First-principles data

With r2SCAN, we obtain for an O atom (bonded to 2 In and 2 Ga; 3.35 Å from the defect) at an O vacancy (charge 0; the missing O was bonded to 1 In, 1 Ga and 1 Zn; nearest metals In at 1.7 Å, Ga at 1.7 Å, Zn at 2.4 Å, Ga at 3.0 Å and Zn at 3.7 Å) in low-density amorphous InGaZnO4 (4.75 g/cm³) (remark: such values missed their lab check; a learned potential made the glass) a NQCC C_Q for ¹⁷O of 4.02 MHz and an EFG asymmetry parameter η of 0.18.